DFT results

Calculations on gaseous FeBr2 (name: iron dibromide) with ωB97X-D3(BJ) yield a r(Fe-Br) (center to ligand) of 2.279 angstrom and a Br-Fe-Br bond angle of 180 °.